{"formula": "SiO2 on Si3N4", "case": "Si atom (bonded to 2 O at 1.64 to 1.65 Å, 1 N at 1.70 Å and 1 Si at 2.38 Å; 1.5 Å from the defect's centre; 0.4 Å into the amorphous SiO2 from the interface) at an O vacancy (charge -1; spin moment 1 μB; 0.4 Å into the amorphous SiO2 from the interface) in a stack", "xc": "HSE06", "remark": "one small model of the interface; the carrier is trapped on other atoms nearby", "ground-state intrinsic atomic orbital (IAO) charge on the silicon atom [e]": 1.22}
{"formula": "reaction N₂O* → N₂* + O* on Ru(0001) precovered with 2.9 TMM per nm²", "case": "1.02 nm² cell, tmm: trimethylenemethane", "xc": "harmonic transition-state theory on r2SCAN+rVV10//rev-vdW-DF2", "remark": "the same calculation in rev-vdW-DF2 missed its lab check on clean surfaces' barriers; the saddle has no imaginary mode on a rigid slab; the saddle is mainly another motion than the bond's breaking", "log10(k1/s⁻¹), forward step, T = 200 °C": 10.5, "log10(k1/s⁻¹), forward step, T = 300 °C": 11.0, "log10(k1/s⁻¹), forward step, T = 400 °C": 11.4, "log10 of the reverse rate constant in s⁻¹ at 300 °C, per site at unit coverages": -12.7, "log₁₀ of the reaction probability per gas-surface collision at 300 °C, without blocking by the layer": 0.0}
{"formula": "SiH2I adsorbed on Si-terminated tetragonal WSi2(112) precovered with 12.9 O per nm²", "case": "1.24 nm² cell", "xc": "optB88-vdW//rev-vdW-DF2", "remark": "the same calculation in rev-vdW-DF2 missed its lab check on clean surfaces; the surface itself rearranges; an adsorbed state may be short-lived; may include a further rebuilding of the surface", "weakening of adsorption relative to the clean surface (positive if weaker) [eV]": 0.44}
{"formula": "product complex of the gas-phase abstraction Rh(Me-amd)(CO)2 + F → Rh(CH3NC(CH3)NCH2)(CO)2 + HF", "case": "doublet; Me-amd: N,N'-dimethylacetamidinate", "xc": "ωB97M-V//ωB97X-D3(BJ)", "remark": "not checked against measurements", "H_rel (298 K, separated reactants as zero) [kJ/mol]": -252.6}
{"formula": "non-crystalline In-Zn oxide of metal composition In:Zn = 5:1", "case": "In atom (bonded to 6 O at 2.12 to 2.30 Å), melt-quench model no. 6, without defects", "xc": "LAK on r2SCAN geometries", "remark": "such values missed their lab check, which had only other elements; a learned potential made the glass", "¹¹⁵In NQCC (C_Q) [MHz]": 121}
{"formula": "Sn-alloyed polar Pca2₁ HfO₂ with Sn on 6.25% of cation sites", "case": "in-plane lattice fixed to the polar phase's (001) plane at -2% biaxial strain, most stable orientation of this phase, one Hf₃₀Sn₂O₆₄ special quasirandom structure", "xc": "r2SCAN+rVV10", "average Bader charge of Sn [e]": 2.60, "average Bader charge of Hf [e]": 2.73, "average Bader charge of O [e]": -1.36}
{"formula": "amorphous InGaZnO_x (In/Ga/Zn molar ratio 1/1/2)", "case": "O atom (neighbours Ga at 1.87 Å (which has 4 O), In at 2.09 Å (5 O), In at 2.21 Å (7 O), Zn at 2.44 Å (5 O)), quenched, defect-free, sample ID 5, 1 eV broadening applied, energy calibrant: measured ZnO peak", "xc": "r2SCAN with half a core hole", "remark": "such values missed their lab check; a learned potential made the glass", "onset energy of the oxygen K-edge NEXAFS spectrum at the 0.25 Mb level [eV]": 531.19, "absorption-weighted mean photon energy ⟨E⟩ at the O K edge from 528 to 548 eV [eV]": 538.79, "O K-edge XAS peak position (1st of 2 peaks) [eV]": 532.7, "energy of the 2nd of 2 maxima in the oxygen K-edge X-ray absorption spectrum [eV]": 538.2}
{"formula": "θ-tantalum nitride", "case": "vacancy-mediated Ni diffusion on the Ta sublattice, path: the lowest for long-range travel within one plane", "xc": "PBEsol", "remark": "a rival form or path lies close; not checked against measurements", "ΔVm (> 0 if the migration barrier rises under compression) [Å³]": 1.3, "dE_m/dε for in-plane biaxial strain, (001) plane (ε > 0 in tension) [meV/%]": -192, "minimum strain derivative of the migration barrier over orientations, uniaxial stress along [100] (tensile strain positive) [meV/%]": -115, "maximum strain derivative of the migration barrier over orientations, uniaxial stress along [100] (tensile strain positive) [meV/%]": 26}
{"formula": "a C dangling bond (backed by three Si) with added H near the interface of SiO2 on the polar faces of 4H-SiC (model 3)", "case": "0.9 Å into the 4H-SiC from interface 2, the C face, (000-1), of 4H-SiC against SiO2", "xc": "HSE06", "remark": "one site in one model; a lower structure may be missing; this method missed its lab check", "defect passivation energy (products minus reactants) for a molecular H₂ reservoir, with EF midway between the VBM and CBM of 4H-SiC [eV]": -2.21}
{"formula": "reaction Ti(N(CH3)2)2Cl2* → Ti(CH3NCH2)(N(CH3)2)Cl2* + H* on Si-terminated C54-TiSi2(111) precovered with 5.1 I per nm²", "case": "1.36 nm² surface supercell", "xc": "harmonic transition-state theory on rev-vdW-DF2", "remark": "this method missed its lab check on clean surfaces' barriers; may be too fast, as any rise to the separated fragments isn't counted", "log10(k1/s⁻¹), forward step, T = 200 °C": -0.1, "log10(k1/s⁻¹), forward step, T = 300 °C": 2.0, "log10(k1/s⁻¹), forward step, T = 400 °C": 3.5, "log₁₀ of the reaction probability per gas-surface collision at 300 °C, without blocking by the layer": -10.7}
{"formula": "the second transition state in the aqueous cleavage of the Sn-O bond of Sn(CH3)2(OH)-OSn(OH)2CH3 (a cluster model of a tin-oxo resist) by HF with H3O⁺", "case": "3 further explicit waters, etchant at 1 mol/L, its parts already together, a path on which the metal first binds the new group; at this point: Sn-O forms and Sn-O breaks", "xc": "ωB97M-V/SMD//B3LYP-D4", "Wiberg bond index of the Sn–O bond to the leaving group": 0.09, "partial charge on the central Sn from IAO population analysis [e]": 1.75, "q_IAO(leaving O) [e]": -0.88, "Wiberg index for the partially formed Sn-O bond": 0.24}
{"formula": "Al₄Sb₃As", "sg": "P-43m", "case": "Er incorporated on the Al sublattice, ordered structure, atoms exchanged with the bulk elements", "xc": "rev-vdW-DF2 with HSE06 band edges", "remark": "the guest's 4f shell is frozen; not checked against measurements", "E_form (EF at midgap) [eV]": 0.08, "favoured charge state with the Fermi energy at the middle of the band gap [e]": 0.00}
{"formula": "O vacancy with added N near the amorphous HfO₂/amorphous InGa₃Zn₂O₈ interface", "case": "1.4 Å from interface 1 on the amorphous InGa₃Zn₂O₈ side", "xc": "r2SCAN", "remark": "one site in one model; includes a wider rearrangement of the stack; not checked against measurements", "E_bind of N (isolated-atom reference, positive = stable against loss of the atom), same charge +1 with and without the atom [eV]": 3.97, "E_bind of N (isolated-atom reference, positive = stable against loss of the atom), same charge 0 with and without the atom [eV]": 3.05}
{"formula": "La-doped tetragonal (P42/nmc) Hf₀.₇₅Zr₀.₂₅O₂ with La on 6.25% of cation sites and compensating vacancies on 1.56% of O sites", "case": "no applied stress, one SQS realization with cell contents Hf₂₃Zr₇La₂O₆₃", "xc": "LDA", "remark": "the same calculation in r2SCAN+rVV10 missed its lab check; the tetragonal cell is distorted, and is tetragonal only on average", "relative energy with respect to the ferroelectric Pca2_1 phase [meV per formula unit]": 20.1}
{"formula": "zinc-blende GaP", "sg": "F-43m", "case": "O on P's site next to a vacancy of Ga, charge -2, atom: Ga with 1 O at 1.99 Å and 3 P at 2.38 to 2.40 Å, 2.0 Å from the defect", "xc": "r2SCAN ΔSCF", "remark": "such values missed their lab check, which had only other elements; one k-point can split like atoms by about 0.3 eV", "initial-state contribution to the Ga 2p core-level shift relative to the perfect crystal [eV]": -0.27, "final-state contribution to the Ga 2p core-level shift relative to the perfect crystal [eV]": 0.22}
{"formula": "Al₂SiO₅ with an amorphous structure", "case": "one Kr atom, at one cell's bottleneck, in a ring of 3 Al, 4 Si and 7 O atoms, centred 0.95 Å from the nearest atom of the undisturbed glass, closest contact Kr to Al 2.56 Å", "xc": "r2SCAN+rVV10", "remark": "not checked against measurements; a learned potential made the glass; bonds of the glass change", "permeation barrier (highest point on the lowest-barrier path through the glass, relative to the free gas) [eV]": 3.31, "diffusion activation energy ED (maximum along the most favourable pathway through the glass, measured from the most stable site) [eV]": 3.53, "zero-point contribution to the permeation barrier [eV]": 0.02}